amorphous SiO2 with 4.1 OH per 100 Å² of surface, benzenethiol adsorbed, 1.45 nm² cell
functional: transition-state theory on ωB97M-V//r2SCAN+rVV10
remark: not checked against measurements; one patch of a glass that a learned potential made; the slab has a lower form
Arrhenius E_des for intact molecular desorption at 250 °C: 0.87 eV
common logarithm of k_des in s⁻¹ for the molecularly adsorbed species leaving intact at 150 °C: 7.1
common logarithm of k_des in s⁻¹ for the molecularly adsorbed species leaving intact at 250 °C: 9.1
common logarithm of k_des in s⁻¹ for the molecularly adsorbed species leaving intact at 350 °C: 10.4
common logarithm of k_des in s⁻¹ for the molecularly adsorbed species leaving intact at 450 °C: 11.3